Simulation summary

r2SCANh gives Mg2Ti3O8 (space group C2/m) a static dielectric constant of 36.2.